Calculated properties

Formula	Symmetry	Case	Functional	Remark	ω_max(Γ) [cm⁻¹]
Cs2AgRhF6	Fm-3m	-	DFT (PBEsol)	without LO-TO splitting	467
zinc-blende SiSn	-	(111) plane strained biaxially by +1.5%, remaining dimensions unchanged	PET-OMat-S (machine-learned potential)	without LO-TO splitting	328
GaPdMg	I4mm	-	DFT (PBEsol)	without LO-TO splitting	295
K3Cs3P2	R-3m	-	MACE-MPA-0 (machine-learned potential)	without LO-TO splitting	208
FrKNaBi	P-3m1	-	PET-MAD-S 1.6 (machine-learned potential)	without LO-TO splitting	146
CoMo2	I4/mcm	-	EAM (force field)	without LO-TO splitting	347
MgAg2TiSe4	I-4	-	PET-OMat-S (machine-learned potential)	without LO-TO splitting	309
MgLi4P2	P42/mnm	-	MACE-MPA-0 (machine-learned potential)	without LO-TO splitting	484
Ba2RuCoO6	Fm-3m	-	SevenNet-0 (machine-learned potential)	without LO-TO splitting	534
Pt2ZrLi	P4/mmm	-	MACE-MPA-0 (machine-learned potential)	without LO-TO splitting	441
Cu2Ag2Ni3	C2/m	-	PET-OMat-S (machine-learned potential)	without LO-TO splitting	233
Al2CS	I-42d	-	SevenNet-l3i5 (machine-learned potential)	without LO-TO splitting	678
In3Ti2	P4/m	-	DFT (PBEsol)	without LO-TO splitting	242
Pt2W2TiTa3	I4mm	-	MACE-MPA-0 (machine-learned potential)	without LO-TO splitting	236
CdGeTeO6	P312	-	SevenNet-l3i5 (machine-learned potential)	without LO-TO splitting	667
AlRu3YP	P-6m2	-	PET-OMat-S (machine-learned potential)	without LO-TO splitting	438